Computed values

When the etch step (*Si)GeH2(OH) + H(g) → *Si• + GeH3(OH)(g) (H• breaking the last Ge-Si back bond, from the Ge side) on slab of Si(111) whose top-layer atoms are each capped with one H (in-plane cell area of 1.15 nm²) is calculated with r2SCAN+rVV10, the Ge-H distance at the transition state (a bond that the reaction forms) is 1.99 Å, the germanium–silicon separation in the transition state for the bond that breaks is 2.42 angstrom and the lower limit of the transition-state imaginary vibrational frequency is 365 cm-1.